Computed values

At the r²SCAN+rVV10 level, the reaction Ge-Se + HF → Ge-F + H-Se of one molecule with one Ge-Se bond in amorphous GeSe (at one 2.37 Å bond picked for a low transition state, with the attacked Ge bonded to 2 Se and 2 Ge, and the leaving Se to 2 Ge at an angle of 113° to the bond, in the product) (remark: a learned potential made the glass; the attacked bond doesn't fully break) shows a Bader atomic charge Q of the attacked germanium centre of 0.81 e, a partial charge (Bader) on the leaving Se of -0.19 e, an AIM charge on the fluorine atom from the reactant molecule of -0.79 e and a Bader charge q(H) of the transferred atom of -0.01 e.
At the r²SCAN+rVV10 level, the reaction Ge-Se + H2S → Ge-SH + H-Se of one molecule with one Ge-Se bond in GeSe2 in the amorphous state (state: before adding the molecule, site: one bond picked for low E_TS, r = 2.44 Å, attacked Ge coordination: 2 Se, leaving Se coordination: 2 Ge at 94° to the bond) (remark: a learned potential made the glass) shows a Bader atomic charge Q of the attacked germanium centre of 0.70 e and a partial charge (Bader) on the leaving Se of -0.53 e.